When Ir(hfac)(CO)2 adsorbed on Ir(100) (hfac: hexafluoroacetylacetonate) is calculated with optB88-vdW//rev-vdW-DF2 (remark: the same calculation in rev-vdW-DF2 missed its lab check on binding energies), the harmonic free energy of adsorption at 10 Pa and 200 °C is -2.05 eV, the harmonic free energy of adsorption at 10 Pa and 300 °C is -1.75 eV and the harmonic free energy of adsorption at 10 Pa and 400 °C is -1.45 eV. We ran rev-vdW-DF2 on Al(CH3)2Cl adsorbed on Al/Cu-terminated η2-CuAl(001) (axes b < c < a) (remark: this method missed its lab check on binding energies) and found that its harmonic free energy of adsorption at 10 Pa and 200 °C is -0.22 eV, its harmonic free energy of adsorption at 10 Pa and 300 °C is 0.06 eV and its harmonic free energy of adsorption at 10 Pa and 400 °C is 0.34 eV. We ran RPBE//rev-vdW-DF2 on SiCl₃I on Si/Ti-terminated Ti₅Si₃(0001) (remark: the same calculation in rev-vdW-DF2 missed its lab check on binding energies; the program warned about an electronic state) and found that its harmonic free energy of adsorption at 10 Pa and 200 °C is 0.19 eV, its harmonic free energy of adsorption at 10 Pa and 300 °C is 0.45 eV and its harmonic free energy of adsorption at 10 Pa and 400 °C is 0.71 eV. When CH₃C(CH₂)CH₃ adsorbed on Al/Cu-terminated θ-CuAl₂(101) is calculated with r2SCAN+rVV10//rev-vdW-DF2 (remark: the same calculation in rev-vdW-DF2 missed its lab check on binding energies), the harmonic free energy of adsorption at 10 Pa and 200 °C is 0.58 eV, the harmonic free energy of adsorption at 10 Pa and 300 °C is 0.80 eV and the harmonic free energy of adsorption at 10 Pa and 400 °C is 1.03 eV. When SiCl2 adsorbed on Si-terminated HfSi(210) (axes b < c < a) is calculated with rev-vdW-DF2 (remark: this method missed its lab check on binding energies), the harmonic free energy of adsorption at 10 Pa and 200 °C is -1.36 eV, the harmonic free energy of adsorption at 10 Pa and 300 °C is -1.10 eV and the harmonic free energy of adsorption at 10 Pa and 400 °C is -0.85 eV. We ran rev-vdW-DF2 on BHF₂ on the (111) surface of platinum (remark: this method missed its lab check on binding energies; some starts fell apart, so it may be short-lived) and found that its harmonic free energy of adsorption at 10 Pa and 200 °C is 0.91 eV, its harmonic free energy of adsorption at 10 Pa and 300 °C is 1.11 eV and its harmonic free energy of adsorption at 10 Pa and 400 °C is 1.30 eV. When NO on the (100) surface of rhodium is calculated with RPBE//rev-vdW-DF2 (remark: the same calculation in rev-vdW-DF2 missed its lab check on binding energies), the harmonic free energy of adsorption at 10 Pa and 200 °C is -0.94 eV, the harmonic free energy of adsorption at 10 Pa and 300 °C is -0.70 eV and the harmonic free energy of adsorption at 10 Pa and 400 °C is -0.46 eV. We ran r2SCAN+rVV10//rev-vdW-DF2 on CH₃CH(CH₃)CH₃* on Al-terminated NiAl(100) (remark: the same calculation in rev-vdW-DF2 missed its lab check on binding energies) and found that its harmonic free energy of adsorption at 10 Pa and 200 °C is 0.69 eV, its harmonic free energy of adsorption at 10 Pa and 300 °C is 0.90 eV and its harmonic free energy of adsorption at 10 Pa and 400 °C is 1.12 eV.